## adsorbate-free Si(001)-(2×1) strained biaxially by −1.5% in the surface plane, reaction SiH2Cl2(g) → SiH2Cl* + Cl* (dissociative adsorption; the two halves go to the two atoms of one dimer) at whichever two nearby dimer atoms give the lowest path (bare Si and bare Si), 2.29 nm² surface cell
transition-state theory on r2SCAN+rVV10 results
remark: this method missed its lab check on barriers
decadic logarithm of the rate per available site in 1/s, from the gas phase over the barrier, at 1 Torr and 400 °C: 3.2
decadic logarithm of the rate per available site in 1/s, from the gas phase over the barrier, at 1 Torr and 600 °C: 2.8
decadic logarithm of the rate per available site in 1/s, from the gas phase over the barrier, at 1 Torr and 800 °C: 2.5
decadic logarithm of the rate per available site in 1/s, from the gas phase over the barrier, at 1 Torr and 1000 °C: 2.4
log10 of the rate constant in s⁻¹ from the adsorbed state at 400 °C: 11.3
log10 of the rate constant in s⁻¹ from the adsorbed state at 600 °C: 11.4